Calculated properties

A Zn atom (bonded to 4 O and 1 H; to 5 O without the defect; 1.70 Å from the defect) at interstitial H (charge -1; as H on metal; nearest metals Zn at 1.6 Å, Zn at 1.7 Å, In at 3.2 Å, In at 3.4 Å and Zn at 3.4 Å) in InGaZnO4 in a low-density amorphous state at 5.53 g/cm³ was studied in LAK on r²SCAN geometries (remark: such values missed their lab check; a learned potential made the glass; usually not the lowest form at this charge), where its quadrupole coupling C_Q of ⁶⁷Zn equals 14.2 MHz.
Within transition-state theory on ωB97M-V//r²SCAN+rVV10, the reaction O-[C6H15Si]* + HfCp(NMe2)3 → O-Hf(C5H5)(NMe2)2* + [C6H15Si]NMe2 (HfCp(NMe2)3 = (cyclopentadienyl)tris(dimethylamido)hafnium) at a full inhibitor layer of butyl(dimethylamino)dimethylsilane (bound by SiMe2(nBu)(NMe2) + H* → SiC6H15* + C2H7N; 2.1 per nm²), less one molecule per cell, on amorphous SiO2 with 4.1 OH per nm² (1.45 nm² cell, gas at 10 Pa) (remark: not checked against measurements; from a constrained structure, not a true saddle; one patch of a glass that a learned potential made; the slab has a lower form; with estimated vibrations) is found to have a log10 of the rate constant of the reaction from the adsorbed state in s⁻¹ (250 °C) of -3.6.
perovskite SrTiO3 with 2 Nd for Sr and 1 Sr vacancy in 4 formula units (lowest arrangement found, stress-free, space group Cm, pseudocubic axes a ≤ b ≤ c) was studied in PBEsol (remark: not checked against measurements; omits the quantum motion that keeps real SrTiO3 non-polar; includes local shifts around the defects), where its mean polar displacement of Ti along a equals 0.000 Å, its mean polar displacement of Ti along b equals 0.038 Å and its mean polar displacement of Ti along c equals 0.038 Å.
Within one-shot HSE06 on r²SCAN+rVV10 orbitals and geometries, a Pca2_1 HfO2 (010) slab in vacuum (6 cation layers) (polar axis c, at +1.5% biaxial strain, bare) (remark: this method missed its lab check; it may have no barrier to the lower form; only metastable; the k-mesh can miss a band edge) is found to have an ionisation energy (from the bulk band edge, mean of both faces) of 8.71 eV.
the breaking of the Ge-H bond by aqueous HF2⁻ in germanium modeled as the cluster Ge(GeH3)2(OH)-H (3 further explicit waters, etchant at 1 mol/L, associative path) was studied in ωB97M-V/SMD//B3LYP-D4 (remark: this method missed its lab check), where its electronic energy of the reactant complex relative to the separated reactants equals -40.7 kJ/mol, its electronic energy of the intermediate relative to the separated reactants (adduct) equals -20.7 kJ/mol, its electronic energy of the second transition state relative to the separated reactants (Ge-H breaks and H transfer) equals 57.6 kJ/mol and its electronic energy of the product complex relative to the separated reactants equals -38.5 kJ/mol.
An O atom (bonded to 2 In and 1 Ga at 1.86 to 2.11 Å) in amorphous In-Ga mixed oxide with a molar In-to-Ga ratio of 1:1 (defect-free, quenched sample 3) was studied in HSE06 on r²SCAN geometries (remark: such values missed their lab check; a learned potential made the glass), where its quadrupole coupling C_Q of ¹⁷O equals 5.86 MHz.
gaseous Zn(OiPr) (name: isopropoxozinc) was studied in PBE0-D3(BJ)//ωB97X-D3(BJ) (remark: not checked against measurements), where its vertical ionization energy equals 8.17 eV, its vertical electron affinity equals 1.35 eV, its adiabatic electron affinity equals 1.63 eV and its anion vertical detachment energy equals 1.87 eV.
Within PBE0-D3(BJ)//ωB97X-D3(BJ), the product complex of the gas-phase ligand exchange ScBr3 + AlCl3 → ScBr2Cl + AlBrCl2 (singlet) (remark: not checked against measurements) is found to have an enthalpy at 298 K relative to the separated reactants of -163.0 kJ/mol.
CH2CHCCH(a) → CHCHCCH(a) + H(a) on the Ru(10-15) facet was studied in optB88-vdW//rev-vdW-DF2 (remark: the same calculation in rev-vdW-DF2 missed its lab check), where its activation barrier from the adsorbed reactant equals 0.56 eV and its energy of the transition state relative to the gas-phase reactant equals -3.38 eV.
An O atom (bonded to 2 In, 1 Ga and 1 Zn; 3.89 Å from the defect) at an O vacancy holding two H (charge +2; as one H on metal and a hydroxyl; the missing O was bonded to 1 In, 1 Ga and 2 Zn; nearest metals In at 1.8 Å, Zn at 2.0 Å, Zn at 2.2 Å, Ga at 2.4 Å and Zn at 3.6 Å) in amorphous In-Ga-Zn oxide (In:Ga:Zn = 2:1:1) was studied in HSE06 on r²SCAN geometries (remark: such values missed their lab check; a learned potential made the glass), where its quadrupole coupling C_Q of ¹⁷O equals 0.67 MHz.
hydrolysis of the In–O bond in the In2O3 cluster model In(OH)F(H2O)-OIn(OH)2(H2O) by H2O in aqueous solution (3 further explicit waters, in pure water, hydrolysis) was studied in ωB97M-V/C-PCM//B3LYP-D4 (remark: this method missed its lab check; the change with temperature is unreliable; the metal has fewer neighbors than in many solids, so may react far more easily than its film; the metal may hold too few waters; ωB97M-V's barriers on metals are below measured ones; forms with a further bridge, which can be much lower, were left out), where its log10 of the Eyring rate per bond in s⁻¹ (80 °C, in pure water) equals 4.5 and its log10 of the Eyring rate per bond in s⁻¹ (160 °C, in pure water) equals 5.9.
Within r2SCAN, an O atom (bonded to 2 In, 1 Ga and 1 Zn at 2.02 to 2.25 Å) in a-In–Ga–Zn–O with cation ratio In:Ga:Zn = 2:1:3 (defect-free, quenched sample 2) (remark: such values missed their lab check; a learned potential made the glass) is found to have a quadrupole coupling C_Q of ¹⁷O of -1.88 MHz and a field-gradient asymmetry η of 0.18.
Within RPBE, V_AlV_Lu in Al2Lu in No. 227 (remark: not checked against measurements) is found to have a binding energy (positive if they attract) (Al vacancy and Lu vacancy) of 0.20 eV.
O at the Σ7 (321)/[-111] symmetric tilt GB in bcc Mo (most stable interstitial site, one solute atom per 0.93 nm²) was studied in r2SCAN (remark: this method missed its lab check), where its segregation energy from an interstitial site in bulk Mo (negative if bound) equals -2.42 eV.
Within RPBE on r²SCAN+rVV10 geometries, a metal–insulator–metal stack (P42/nmc HfO2 (100) film, TiN (111) electrodes with Ti termination, short-circuited) (8 cation planes thick, clamped to the polar phase's lattice, pseudocubic indices, fourfold axis in the plane along the polar phase's long axis, rock-salt TiN strained to fit the film, abrupt single-domain model) (remark: the same calculation in HSE06 missed its lab check) is found to have an electron barrier (mean of both interfaces) of 0.78 eV and a hole barrier (mean of both interfaces) of 3.98 eV.
Within RPBE//r²SCAN+rVV10, the reaction 1/2 O2(g) → O(surface) on initially bare Ge(100), with buckled dimers (p(2×2)), after adsorbing 0.8 O per nm² (1.28 nm² cell) (remark: r2SCAN+rVV10 missed its lab check on metals; a rebuilt layer, which a real surface needn't reach) is found to have a mean reaction energy (from zero up to this coverage) of -2.07 eV.